Crystal  Method  Remark  Thermochemical threshold energy at 0 K [eV]
the gas-phase dissociative electron attachment e⁻ + [AlMe2Cl]2 → AlMe2Cl⁻ + AlMe2Cl  r2SCAN-D4//ωB97X-D3(BJ)  not checked against measurements  0.88